First-principles data

According to r²SCAN, Al-site Be (Be(Al)) in CsCl-type ruthenium aluminide (x_Be = 6.25%) has a lattice constant a of 2.972 Å, an average bond length at the dopant site (8 nearest neighbors) of 2.519 Å and a volume change per atom of -1.046 %.